When gaseous PdF4⁺ (doublet, in loosely held pieces, cation of: palladium tetrafluoride) is calculated with ωB97X-D3(BJ) (remark: a ground state's spin is unsure), the smallest Pd–F separation is 1.785 angstrom.